C-on-Si substitutional center near the interface of SiO2 with the polar basal planes of 4H-SiC, 0.8 Å into the 4H-SiC from interface 1, the Si face, (0001), of 4H-SiC against SiO2, at a site bonded to 3 C + 1 O
functional: TASK
remark: one site in one model; includes a wider rearrangement of the stack; the same calculation in HSE06 missed its lab check
transition level above valence band of 4H-SiC (+2/0): 0.16 eV